Computed values

Mg3Te2Se (space group Cc, monoclinic), (010) slab, top layer Mg, then MgTeSe, from the bulk band edges
functional: r2SCAN+rVV10
electron affinity χ: 3.10 eV

Zn4P6N12S (space group I-43m, cubic), (211) slab, top layer half a plane of N, then 2 P, from the bulk band edges
functional: hybrid DFT (HSE06)
electron affinity χ: 1.70 eV

Na3Ca2BiO6 (space group Fddd, orthorhombic), (010) slab, top layer O, then Na3Ca2BiO4, from the bulk band edges
functional: hybrid DFT (HSE06)
electron affinity χ: 2.59 eV

SrSc2Se4 (space group Pnma, orthorhombic), (101) slab, top layer Se, then ScSe, from the bulk band edges
functional: r2SCAN+rVV10
electron affinity χ: 4.40 eV

Ba2Zn2O2TeSe (space group P3m1), (11-20) surface, ending in Ba2Zn2O2TeSe over Ba2Zn2O2TeSe, from the bulk band edges
functional: hybrid DFT (HSE06)
electron affinity χ: 2.18 eV

C14H6K2O18Tb2 (space group P-1), (001) surface, ending in O over O and C, from the bulk band edges
functional: r2SCAN+rVV10
remark: 4f levels left out
electron affinity χ: 3.83 eV

ordered Cd0.5Zn0.5Te (space group Cm, monoclinic), (30-1) slab, top layer CdTe (out of CdZnTe2), then CdZnTe2, from the bulk band edges
functional: hybrid DFT (HSE06)
electron affinity χ: 3.79 eV

GdInO3 (space group P63cm), (21-30) surface, ending in In0.5O (out of GdInO3) over half a plane of O, GdIn0.5O (out of GdInO), half a plane of O and GdInO3, from the bulk band edges
functional: hybrid DFT (HSE06)
electron affinity χ: 3.00 eV

K2AgTaS4 (space group Fddd, orthorhombic), (001) slab, top layer K, then 2 S, from the bulk band edges
functional: r2SCAN+rVV10
electron affinity χ: 2.40 eV

NaTb(SO4)2·H2O (space group P3_121, trigonal), (11-20) slab, top layer 2 H, then O (out of 3 O) and 2 O, from the bulk band edges
functional: DFT (r2SCAN)
remark: 4f levels left out
electron affinity χ: 0.84 eV

Sc2MoO6 (space group P42/mnm), (110) surface, ending in O over 2 O, from the bulk band edges
functional: hybrid DFT (HSE06)
electron affinity χ: 4.89 eV

VOF2 (space group P1, triclinic), (010) slab, top layer F, then F and V2OF, from the bulk band edges
functional: hybrid DFT (HSE06)
electron affinity χ: 5.47 eV

BaSrMnSe3 (space group Pnma, orthorhombic), (101) slab, top layer Mn, then 3 Se, from the bulk band edges
functional: r2SCAN+rVV10
electron affinity χ: 3.15 eV

K4Mo2O6S2·3H2O (space group C2/c), (10-1) surface, ending in half a plane of O over half a plane of H, half a plane of O, O, H, half a plane of H, MoO, H, half a plane of O and K, from the bulk band edges
functional: hybrid DFT (HSE06)
electron affinity χ: 3.53 eV

CaCO3 (space group P321), (10-12) surface, ending in O over CaCO, from the bulk band edges
functional: hybrid DFT (HSE06)
electron affinity χ: 0.44 eV

FeSnF6 (space group P-1, triclinic), (110) slab, top layer F, then 2 F, from the bulk band edges
functional: hybrid DFT (HSE06)
electron affinity χ: 4.85 eV

ordered Ga0.5Al0.5N (space group P3m1, trigonal), (10-10) slab, top layer GaN, then AlN, from the bulk band edges
functional: DFT (r2SCAN)
electron affinity χ: 2.67 eV

Cs2Al2As2O7 (space group Imm2, orthorhombic), (010) slab, top layer AlO, then As, from the bulk band edges
functional: hybrid DFT (HSE06)
electron affinity χ: 2.02 eV

Ba2Ca2BiSbS (space group I4mm, tetragonal), (112) slab, top layer half a plane of Ca, then Ba and Bi, from the bulk band edges
functional: hybrid DFT (HSE06)
electron affinity χ: 1.86 eV

Ag2CuP4O12 (space group C2/c, monoclinic), (001) slab, top layer Ag (out of AgPO2), then O, O, P, O, PO2 (out of AgPO2), CuO2 and AgPO2, from the bulk band edges
functional: hybrid DFT (HSE06)
electron affinity χ: 3.47 eV

C2H4O6P2Sn2 (space group P2_1/c, monoclinic), (11-1) slab, top layer Sn (out of SnC), then O, O, half a plane of O, P, HO, Sn, H, H2PO2, C (out of SnC) and C, from the bulk band edges
functional: hybrid DFT (HSE06)
electron affinity χ: 2.09 eV

Ba2YGaTe5 (space group Cmc21), (010) surface, ending in YTe over Te, from the bulk band edges
functional: r2SCAN+rVV10
electron affinity χ: 4.42 eV

spinel Mg2GeO4, (111) slab, top layer half a plane of Mg, then 4 O, from the bulk band edges
functional: hybrid DFT (HSE06)
electron affinity χ: 0.45 eV

Ba3Zr2S7 (space group I4/mmm, tetragonal), (001) slab, top layer S, then Ba, from the bulk band edges
functional: r2SCAN+rVV10
electron affinity χ: 3.67 eV

ordered Mg0.25Cd0.75Se (space group P-43m, cubic), (210) slab, top layer Cd (out of MgCd), then half a plane of Se, half a plane of Cd and 2 Se, from the bulk band edges
functional: r2SCAN+rVV10
electron affinity χ: 4.35 eV

CuZn(OH)3Cl (space group P21/m), (001) surface, ending in Cl over 3 H, from the bulk band edges
functional: hybrid DFT (HSE06)
electron affinity χ: 2.68 eV

ordered In0.875Al0.125Sb (space group F-43m, cubic), (100) slab, top layer half a plane of In, then 4 Sb, from the bulk band edges
functional: r2SCAN+rVV10
electron affinity χ: 4.19 eV

Ca2SiSe4 (space group Pnma), (100) surface, ending in Ca over 2 Se, from the bulk band edges
functional: r2SCAN+rVV10
electron affinity χ: 0.63 eV

perovskite KNiF3, (100) slab, top layer KF, then NiF2, from the bulk band edges
functional: hybrid DFT (HSE06)
electron affinity χ: 0.37 eV

Cr2XeF10 (space group P-1, triclinic), (100) slab, top layer F, then XeF, from the bulk band edges
functional: hybrid DFT (HSE06)
electron affinity χ: 6.55 eV

Na3POS3 (space group Cmc2_1, orthorhombic), (100) slab, top layer Na, then S, from the bulk band edges
functional: hybrid DFT (HSE06)
electron affinity χ: 1.90 eV

Ag2CdSiSeS3 (space group Cm), (110) surface, ending in half a plane of Cd over Se, from the bulk band edges
functional: hybrid DFT (HSE06)
electron affinity χ: 3.85 eV